1. orthorhombic Cs2GeF2Br2Cl2 (Fmmm): PET-MAD-S 1.6 (machine-learned potential) (remark: doubtful: the cell and its end members may not have kept one structure) energy of mixing from Cs2GeF2Cl4 and Cs2GeF2Br4 in the I4/mmm structure 0.573 meV/atom